Computed values

Compound  Space group  System  Theory  Atomic volume [A^3/atom]
FeBC  P63mc, No. 186  biaxially strained by +1% in the (11-20) plane  PET-OMat-S (machine-learned potential)  7.9